Calculated properties

ωB97M-V//ωB97X-D3(BJ) run on gaseous MnH2, name: manganese dihydride finished: adiabatic electron affinity = 0.54 eV
PBE0-D3(BJ)//ωB97X-D3(BJ) run on gaseous Cu(NH3), name: amminecopper (remark: not checked against measurements) finished: EA (adiabatic, anion made up of loosely associated fragments) = 0.83 eV, E(neutral) − E(anion) at the optimised anion geometry (weakly bound fragments) = 1.32 eV
ωB97M-V//ωB97X-D3(BJ) run on gaseous Mo(CO)5, name: pentacarbonylmolybdenum finished: adiabatic electron affinity = 1.77 eV
ωB97M-V//ωB97X-D3(BJ) run on gaseous Co(CO)2(SMe2), name: dicarbonyl(dimethyl sulfide)cobalt (remark: not checked against measurements) finished: adiabatic electron affinity = 0.56 eV
CCSD(T)//ωB97X-D3(BJ) run on gaseous Hf(OMe)4, name: tetramethoxohafnium (remark: not checked against measurements; the ion is at best metastable) finished: adiabatic electron affinity = -0.72 eV, anion vertical detachment energy = 1.07 eV
B2GP-PLYP-D3(BJ)//ωB97X-D3(BJ) run on gaseous MoCl4(NCMe)2, name: bis(acetonitrile)tetrachloromolybdenum (remark: not checked against measurements; the ion may have a lower form) finished: adiabatic electron affinity = 2.47 eV
CCSD(T)//ωB97X-D3(BJ) run on gaseous SiI(OMe)3, name: iodotrimethoxysilane (remark: not checked against measurements; the ion is at best metastable) finished: adiabatic electron affinity = -0.11 eV, anion vertical detachment energy = 1.97 eV
ωB97M-V//ωB97X-D3(BJ) run on gaseous GaCl(NiPr2), name: chloro(diisopropylamido)gallium (remark: not checked against measurements) finished: adiabatic electron affinity = 2.32 eV
r²SCAN-D4//ωB97X-D3(BJ) run on gaseous P(NH2)(OtBu)2, name: aminobis(tert-butoxy)phosphine (remark: not checked against measurements; the ion is at best metastable) finished: EA (adiabatic, anion made up of loosely associated fragments) = 0.07 eV, E(neutral) − E(anion) at the optimised anion geometry (weakly bound fragments) = 2.32 eV
r²SCAN-D4//ωB97X-D3(BJ) run on gaseous FeF2(CO)3, name: tricarbonyldifluoroiron (remark: not checked against measurements; a ground state's spin is unsure; this method's vertical and adiabatic electronic energies are in an impossible order, so at least one is poor) finished: adiabatic electron affinity = 3.27 eV, anion vertical detachment energy = 3.25 eV
r²SCAN-D4//ωB97X-D3(BJ) run on gaseous BMe2(CH2Ph), name: (benzyl)dimethylborane (remark: not checked against measurements; the ion is at best metastable) finished: adiabatic electron affinity (rearranged anion) = -0.27 eV, anion vertical detachment energy (after anion rearrangement) = 0.61 eV
r²SCAN-D4//ωB97X-D3(BJ) run on gaseous NbO, name: niobium monoxide finished: adiabatic electron affinity = 0.87 eV